Simulation summary

Hf2MoIn(001) slab (P4/mmm) / r²SCAN / ΔE_H* (r2SCAN): -0.89 eV / ΔE_N* (r2SCAN): -2.99 eV / r2SCAN adsorption energy of H relative to that of N: 2.10 eV
TiNiCu(110) slab (I4mm) / r²SCAN / ΔE_H* (r2SCAN): -0.76 eV